DFT results

According to LDA, GaAlNP (Pmn21) (remark: doubtful: it includes the strain energy of another functional's geometry) has an E$_f$ of -0.55 eV/atom.
At the OFR2 level, SnZn$_3$Ag$_{12}$ (P4/mmm, No. 123) (remark: doubtful: it includes the strain energy of another functional's geometry) shows an E$_f$ of -0.01 eV/atom.
At the LDA level, VPt2S6 (R-3) (spins ferromagnetic) (remark: doubtful: it includes the strain energy of another functional's geometry) shows an E$_f$ of -0.57 eV/atom.
At the PET-OMAD-S (machine-learned potential) level, Ge$_2$SiC (R3m, No. 160) shows an E$_f$ of 0.39 eV/atom.
At the PBEsol level, VK$_2$I$_5$Br (I4mm, No. 107) shows an E$_f$ of -1.09 eV/atom.
According to vdW-DF-C09, VTiHfS$_6$ (P3m1, No. 156) (remark: doubtful: it includes the strain energy of another functional's geometry) has an E$_f$ of -1.58 eV/atom.
At the PBEsol+D3 level, BiBa$_2$Sb$_3$Se$_8$ (Cm, No. 8) (remark: doubtful: it includes the strain energy of another functional's geometry) shows an E$_f$ of -0.77 eV/atom.
At the OFR2 level, AuIrHf (Cmcm, No. 63) shows an E$_f$ of -0.66 eV/atom.
According to HSE06, ZnTiN$_2$ (zinc titanium nitride) (I-42d, No. 122) (remark: doubtful: it includes the strain energy of another functional's geometry) has an E$_f$ of -0.99 eV/atom.
According to RPA@r²SCAN, CaGeH$_6$ (R-3, No. 148) (remark: doubtful: it includes the strain energy of another functional's geometry) has an E$_f$ of 0.07 eV/atom.
According to MS-PBEl, Ni$_5$Zn (P-62m, No. 189) (remark: doubtful: it includes the strain energy of another functional's geometry) has an E$_f$ of -0.03 eV/atom.
At the r²SCAN+D3(BJ) level, InScSeTe$_2$ (R-3m, No. 166) (R-3m-type order, 33% pairs of dissimilar atoms) shows an E$_f$ of -0.98 eV/atom.
According to r2SCAN, Ru$_3$V (P6$_3$/mmc, No. 194) has an E$_f$ of -0.12 eV/atom.
According to RPA@r²SCAN, AgSnSb (P3m1) (remark: doubtful: it includes the strain energy of another functional's geometry) has an E$_f$ of 0.15 eV/atom.
At the RPA@PBEsol level, Al$_2$Co$_3$Zr (P4/mmm, No. 123) (remark: doubtful: it includes the strain energy of another functional's geometry) shows an E$_f$ of -0.36 eV/atom.
According to r2SCAN, IrNiBaSi$_2$ (I-4m2, No. 119) has an E$_f$ of -0.69 eV/atom.
According to PBEsol, Ag7AuAl2Sb (Cm) has an E$_f$ of -0.08 eV/atom.
According to TM, SnP$_2$ (Pa-3, No. 205) has an E$_f$ of -0.07 eV/atom.
At the PET-OMat-S (machine-learned potential) level, Y2LuZn6Al6 (Fmmm) shows an E$_f$ of -0.38 eV/atom.
At the r2SCAN level, SnSiO4 (P312) (P312 order with 12% unlike pairs) shows an E$_f$ of -2.20 eV/atom.
At the optPBE-vdW level, Y$_5$P (R-3m, No. 166) shows an E$_f$ of -0.48 eV/atom.
According to rev-vdW-DF2, Sb2Te3 (P21/m) has an E$_f$ of -0.05 eV/atom. Measurements on Sb2Te3 (rhombohedral, R-3m) find a formation enthalpy of -0.117 eV/atom (298 K).
According to SCAN+rVV10, Cs3InF6 (Fm-3m) has an E$_f$ of -2.99 eV/atom.
According to MACE-MPA-0 (machine-learned potential), SnHgPb$_3$S$_5$ (R3m, No. 160) has an E$_f$ of -0.39 eV/atom.